We ran r2SCAN+rVV10 on r2SCAN geometries on the recoil ejection of F from the surface of bare buckled-dimer Si(100)-p(2×2) + F (6.8 nm⁻²) (T = 0 K, cell area A = 1.18 nm², outward recoil ⊥ surface, outermost F bound to 1 surface Si) (remark: the same calculation in r2SCAN missed its lab check on differences between elements' cohesive energies) and found that its frozen-atom removal energy (to take neutral F far away with every atom frozen) is 5.76 eV.